Simulation summary

monoclinic C14H14MnN2O5S2 [C2/c]; r²SCAN+rVV10; distance between the nearest hydrogen and oxygen atoms: 0.98 Å; distance between the nearest hydrogen and carbon atoms: 1.08 Å; distance between the nearest carbon and oxygen atoms: 1.26 Å; distance between the nearest nitrogen and carbon atoms: 1.34 Å; first-neighbor distance r(C–C): 1.38 Å; distance between the nearest carbon and sulfur atoms: 1.74 Å
orthorhombic CuZrTiS4 [Imma]; r²SCAN; distance between the nearest copper and sulfur atoms: 2.27 Å; distance between the nearest titanium and sulfur atoms: 2.48 Å; distance between the nearest zirconium and sulfur atoms: 2.56 Å
Ag5SbSe4 [Immm]; r²SCAN; distance between the nearest silver and selenium atoms: 2.67 Å; distance between the nearest antimony and selenium atoms: 2.89 Å
monoclinic ScAgZn11 [C2/m]; r²SCAN; first-neighbor distance r(Zn–Zn): 2.52 Å; distance between the nearest silver and zinc atoms: 2.56 Å; distance between the nearest scandium and zinc atoms: 3.08 Å
orthorhombic Ca2YAg3 [Cmmm]; r²SCAN; distance between the nearest yttrium and silver atoms: 3.07 Å; distance between the nearest calcium and silver atoms: 3.16 Å
monoclinic Fe2Co2Ni3 [C2/m]; r²SCAN; distance between the nearest iron and nickel atoms: 2.41 Å; first-neighbor distance r(Co–Co): 2.43 Å
Hf4InSnN2 [P-6m2]; r²SCAN; distance between the nearest hafnium and nitrogen atoms: 2.24 Å; distance between the nearest hafnium and tin atoms: 3.02 Å; distance between the nearest hafnium and indium atoms: 3.08 Å
cubic Ba2YTaS6 [Fm-3m]; r²SCAN+rVV10; distance between the nearest tantalum and sulfur atoms: 2.41 Å; distance between the nearest yttrium and sulfur atoms: 2.62 Å; distance between the nearest barium and sulfur atoms: 3.56 Å